Calculated properties

HI* on Al/Ni-terminated NiAl(110) precovered with 10.7 O*/nm², slab cell with a surface area of 0.94 nm² | r²SCAN+rVV10//rev-vdW-DF2 (remark: the same calculation in rev-vdW-DF2 missed its lab check on clean surfaces; the surface itself rearranges; an adsorbed state may be short-lived; it binds differently on the clean surface) | weakening of adsorption relative to the clean surface (positive if weaker): -0.20 eV